A surface W atom (bonded to 10 W, and to 2 C of the adsorbate; 0.1 Å above the adsorbate-free surface's top heavy atom; one of 2 alike) beside intact adsorbed benzotriazole on adsorbate-free W (110) facet (coverage 0.88 per nm²) was studied in r2SCAN+rVV10, where its shortest bond length W-W equals 2.74 Å, its longest bond length W-W equals 3.20 Å, its shortest bond length W-C (to the adsorbate) equals 2.23 Å and its longest bond length W-C (to the adsorbate) equals 2.62 Å.